{"compound": "Mg3Ga2Al (010) surface", "space_group": "No. 72", "system": "14.2 Å thick", "method": "TASK", "remark": "doubtful", "work function Φ [eV]": 3.02}
{"compound": "Sr2NiGe (11-20) surface", "space_group": "No. 160", "system": "4.2 Å thick", "method": "DFT-r2SCAN", "computed band gap [eV]": 0.00}
{"compound": "ordered Ba0.5Ca0.5RuO4", "space_group": "No. 2", "system": "Cl(O) (4-fold site), 1 in every 24 substituted", "method": "SevenNet-0 (machine-learned potential)", "substitutional energy [eV]": 0.41}
{"compound": "Tl2HfSe3 (010) surface", "space_group": "No. 11", "system": "4.0 Å thick", "method": "HISS", "computed band gap [eV]": 3.07}
{"compound": "CdAlAsSe (11-20) surface", "space_group": "No. 160", "system": "8.2 Å thick", "method": "DFT-HSE06", "electron affinity (EA) [eV]": 3.65}
{"compound": "ordered HfS0.4Se1.2Te0.4", "space_group": "No. 156", "system": "O(i)[0], 45 atoms per supercell", "method": "r2SCAN+D3(BJ)-ATM", "average DOS within approximately ±0.4 eV of the Fermi level [states/eV per atom]": 0.167}
{"compound": "SrMnSi", "system": "thin (100)-oriented layer, approximately 10 Å thick, indexed in the ordered unit cell, with La on the outermost Sr sites", "method": "DFT-HSE06", "net spin moment [μB per atom]": 0.86}
{"compound": "Ba2SnBiO6", "space_group": "Fm-3m", "system": "neutral Ba vacancy, 40-atom cell", "method": "DFT-PBEsol", "remark": "doubtful", "average DOS within approximately ±0.4 eV of the Fermi level [states/eV per atom]": 0.084}